Computed values

formula  space group  case  theory  remark  result
interstitial N segregated to the RuAl(110)/WC-structured TaN(0001) interface with Ta termination of the TaN  -  one solute per 1.51 nm² of interface, lattice-matched at 6:10 surface cells with a 24.7° twist, mismatch strain of 1.6% and -0.5% taken up by TaN  DFT (r2SCAN)  not checked against measurements; an idealized interface, with no sites tried inside the TaN; its electronic state is unsure; the host has moments that may be an artifact; the conductor would break within itself first  free-surface segregation energy from an interstitial site in bulk RuAl (negative if bound) (solute on the RuAl fracture surface) -1.39 eV
otherwise H-covered Si(110)  -  reaction SiH4(g) → SiH3* + H* (dissociative adsorption) at two bonded surface atoms (bare Si and bare Si), 1.25 nm² cell  transition-state theory on HSE06-D3(BJ)//r2SCAN+rVV10 with a ωB97M-V cluster correction  r2SCAN+rVV10 missed its lab check on barriers  log10 of the rate constant of crossing the barrier in s⁻¹ (from the adsorbed state, 800 °C) 9.7; log10 of the rate constant of crossing the barrier in s⁻¹ (from the adsorbed state, 1000 °C) 10.1
intermediate of the gas-phase ligand exchange WF6 + Al(N(CH3)2)3 → W(N(CH3)2)F5 + Al(N(CH3)2)2F  -  singlet state, after bond formation but before bond cleavage  PW6B95-D3(BJ)//ωB97X-D3(BJ)  not checked against measurements  enthalpy at 298 K relative to the separated reactants -123.2 kJ/mol
pair of neutral Ne and Si atoms in vacuum  -  lowest state found, positive when the dipole vector (− to +) points toward Si  scalar-relativistic r2SCAN  -  dipole moment (1.4 Å apart) -3.46 D; dipole moment (1.5 Å apart) -3.15 D; dipole moment (1.6 Å apart) -2.82 D; dipole moment (1.8 Å apart) -2.15 D; dipole moment (2 Å apart) -1.55 D; dipole moment (2.2 Å apart) -1.06 D
hydroxylated α-cristobalite SiO$_{2}$(101) (single silanols, 4.9 OH/nm²)  -  N atom (in C12H34HfN4; bonded to H, 2 C and Hf; donating an H bond to O; N-C 1.48 Å, N-Hf 2.30 Å) of reacted Hf(NEtMe)4 (turned into C12H34HfN4 (with H2 from the slab, on O)), adsorbed at an areal density of 0.61/nm²  r2SCAN ΔSCF on r2SCAN+rVV10 geometries  its lab check passed, but had no case like this; other products may be lower  core-level N 1s binding energy (from the vacuum level of the adsorbate-free surface, calibrated to one measured line) 405.06 eV
interstitial H in amorphous In-Ga-O with an In/Ga atomic ratio of 1/2  -  simulation cell of 180 atoms, sample ID 5  HISS  a learned potential made the glass; the activation energy is too high, to judge by measurements  long-range migration barrier from the deepest site (charge +1) 1.49 eV
clean Mo(110) surface  -  Si atom (in ClH2Si; bonded to 2 H and Cl, and to 3 Mo of the surface) of the adsorbed product of the step SiH2Cl2 → SiH2Cl* + Cl*, adsorbed at an areal density of 0.89/nm²  PBEsol ΔSCF on r2SCAN+rVV10 geometries  its lab check passed, but had no case like this; the product may have lower forms  core-level Si 2p3/2 binding energy (from the Fermi level, calibrated to one measured line) 100.41 eV
Ni adatom on a freestanding GaS monolayer  -  -  rev-vdW-DF2  not checked against measurements  binding energy of the free neutral atom to the sheet (positive if bound) 3.17 eV
gas-phase reaction vtms → Si(CH2)(CH3)2 + C2H4  -  vtms: vinyltrimethylsilane, SiC5H12  PBE0-D3(BJ)  -  magnitude of the transition state's imaginary frequency 1193 cm-1; C-H distance in the transition state (breaking bond) 1.793 Å; Si-C distance in the transition state (breaking bond) 2.208 Å; C-H distance in the transition state (forming bond) 1.289 Å
a-GaZnO (Ga:Zn = 1:1)  -  O atom (neighbours Ga at 1.80 Å (which has 4 O), Zn at 1.88 Å (4 O), Zn at 2.03 Å (4 O)), quenched, defect-free, sample ID 2  LAK ΔSCF on r2SCAN geometries  not checked against measurements; a learned potential made the glass  core-level O 1s binding-energy shift (relative to its element's mean in the defect-free film) -0.21 eV
Pca2₁ HfO$_{2}$ with 6.25% Al on cation sites, compensated by vacancies on 1.56% of O sites  -  zero stress, single Hf$_{30}$Al$_{2}$O$_{63}$ SQS cell, homogeneous polarization switching with polar and spacer layers interchanged  r2SCAN+rVV10  this method missed its lab check; another path to the same state is lower; real films switch at far lower fields  intrinsic coercive field from the path's steepest slope (forward) 14.5 MV/cm; intrinsic coercive field from the path's steepest slope (backward) 10.9 MV/cm
a free-standing (011) film of 8 cation layers cut from polar orthorhombic (Pca21) Hf0.5Zr0.5O2  -  polar axis c, Hf and Zr in alternate planes, with 3 × (O replaced by 2 F) on each face per 37 Å² cell  r2SCAN+rVV10  not checked against measurements  mean bond length of O bound to 3 cations (at the polarization's positive face) 2.07 Å; mean Bader charge of O bound to 3 cations (at the polarization's positive face) -1.30 e
fcc Cu(111) / 7 atomic planes of Ta-terminated rock-salt TaN(111) / 3 atomic planes of bcc Ta(110) / fcc Cu(111) junction  -  listed from the bottom up, matched at 19:13:14:19 surface cells, strained by up to 3.9%, each crystal's close-packed rows turned from the last one's by 10° then 16° then 7°, the two leads aligned  RPBE  the same calculation in r2SCAN missed its lab check; an idealized interface  work of adhesion (between the lower Cu and the TaN) 3.27 J/m²; work of adhesion (between the TaN and the Ta) 4.38 J/m²; work of adhesion (between the Ta and the upper Cu) 2.74 J/m²
Ga  No. 63  r2SCAN-relaxed structure, a < c < b  DFT (r2SCAN)  the lattice has imaginary phonons at 295 K in one or more functionals  mean Fermi velocity 16.6 ×10⁵ m/s
gaseous InEtCl2⁻  -  doublet, anion of: dichloro(ethyl)indium  ωB97X-D3(BJ)  -  zero-point energy 1.798 eV
amorphous In-Ga-Zn-O (In:Ga:Zn = 5:1:6)  -  O atom (bonded to 1 In and 3 Zn at 1.98 to 2.21 Å), quenched, defect-free, sample ID 1  HSE06 on r2SCAN geometries  such values missed their lab check; a learned potential made the glass  quadrupole coupling C_Q of ¹⁷O 3.50 MHz
subsurface hydrogen occupying an interstitial position in Si-terminated C54-type TiSi$_{2}$(111)  -  axes a < b < c, 1.5 H atoms/nm², most stable site 2.15 to 4.3 Å deep  r2SCAN+rVV10 on rescaled rev-vdW-DF2 geometries  the same calculation in rev-vdW-DF2 missed its lab check on pure metals; the clean surface is partly reconstructed  absorption energy (H taken from gaseous ½ H2, negative if exothermic) 0.58 eV; energy relative to H on the surface 0.90 eV
TiN(111)/o-Hf$_{0.5}$Zr$_{0.5}$O$_{2}$/TiN(111) capacitor  -  O atom (bonded to 2 Hf at 2.02 to 2.07 Å and 1 Zr at 2.14 Å; 3.5 Å into the orthorhombic Hf0.5Zr0.5O2 from the electrode's outer plane that the polarization points away from) in a stack  PBEsol ΔSCF on r2SCAN geometries  atoms' shifts narrowly missed their lab check; one small model of the interface; the stack's own moments are left out; the oxide's binding energies are probably too high  core-level O 1s binding energy (from the Fermi level, calibrated to one measured line) 531.35 eV
the gas-phase dissociative electron attachment e⁻ + GaH2(OiPr) → GaH2 + OiPr⁻  -  -  CCSD(T)//ωB97X-D3(BJ)  not checked against measurements  thermochemical threshold energy at 0 K 2.40 eV
isolated In atom on free-standing monolayer 1H-MoS$_{2}$ with one Re-for-Mo substitution  -  -  r2SCAN+rVV10  not checked against measurements  barrier to pass through the sheet from where it lands 5.87 eV
clean Ru(0001) surface  -  reaction Ru(PhEt)(Et-chd) → Ru(PhEt)* + Et-chd* (Ru(PhEt)(Et-chd) = (1-ethyl-1,4-cyclohexadiene)(ethylbenzene)ruthenium) at a full inhibitor layer of pyridine (bound by pyridine → pyridine*; 2.5 per nm²), less one molecule per cell,, A = 1.57 nm², P = 10 Pa  transition-state theory on rev-vdW-DF2//r2SCAN+rVV10  not checked against measurements; a by-product's leaving isn't counted; from a constrained structure, not a true saddle; the top may be a constrained point on the way into the layer; with estimated vibrations  log10 of the net rate per site in s⁻¹, ignoring competing reactions (150 °C) 4.1; log10 of the net rate per site in s⁻¹, ignoring competing reactions (250 °C) 4.1; log10 of the net rate per site in s⁻¹, ignoring competing reactions (350 °C) 3.3
alpha2-Au$_{3}$Zn  -  r2SCAN-optimized geometry, lattice parameters a > b > c  hybrid DFT (HSE06)  -  mean Fermi velocity 10.9 ×10⁵ m/s
one Mg atom on free-standing graphene with a divacancy whose 4 rim atoms are replaced by N  -  where it lands  r2SCAN+rVV10  -  Bader charge of Mg 1.71 e; Hirshfeld moment of Mg 0.00 μB; net spin moment 0 μB; shortest Mg-N distance 1.95 Å
amorphous In-Ga-Zn-O (In:Ga:Zn = 1:3:6)  -  Ga atom (with a share of the trapped electrons; neighbours O at 1.89, 1.92 and 1.97 Å; nearest metal Ga at 2.41 Å; 1.69 Å from the defect) at an O vacancy holding one H (charge -1; as H on metal; the missing O was bonded to 1 In, 2 Ga and 1 Zn; nearest metals Ga at 1.7 Å, Ga at 1.7 Å, Zn at 1.9 Å, In at 2.6 Å and Ga at 3.2 Å)  DFT (r2SCAN)  such values missed their lab check; a learned potential made the glass; metals trap two of the electrons, and in HSE06 such forms are almost never as stable as charge +1  quadrupole coupling C_Q of ⁷¹Ga -20.6 MHz; field-gradient asymmetry η 0.27